{"formula": "AuRhSr2N", "sg": "P4/mmm", "xc": "PBEsol", "elastic stiffness coefficient c33 [GPa]": 311.5, "elastic stiffness coefficient c44 [GPa]": 25.83, "orientationally averaged unscreened plasma frequency [eV]": 4.810, "in-plane Drude plasma frequency [eV]": 3.198, "ωp ∥ c [eV]": 6.996, "direction-averaged resistivity scaling figure of merit (ρ0λ) [10⁻¹⁶ Ω m²]": 15.08}
{"formula": "Zr2AgAl", "sg": "Pmm2", "xc": "LDA+SOC", "DOS near EF (about ±0.2 eV) [states/eV per atom]": 0.764, "average band velocity magnitude at EF [10⁵ m/s]": 2.931}
{"formula": "HfSi2O6", "sg": "Cm", "xc": "r2SCAN+rVV10", "harmonic average of the effective mass of holes over crystal directions [m₀]": 1.851}
{"formula": "ZnLaAs", "sg": "P6_3/mmc", "xc": "HSE06", "elastic stiffness coefficient c33 [GPa]": 106.5, "elastic stiffness coefficient c44 [GPa]": 62.93, "polycrystalline Poisson's ratio ν (Hill average)": 0.232, "longitudinal wave speed cL in a polycrystal [km/s]": 4.490, "polycrystalline transverse sound velocity [km/s]": 2.651, "elastic-constant Debye temperature TD [K]": 309.7}